Formula & Space group & System & Theory & net spin moment [μB per atom] \\
\hline
FeSnPb & Ima2 & ferromagnetic (110) planes stacked antiferromagnetically & r2SCAN+rVV10 & 0.00 \\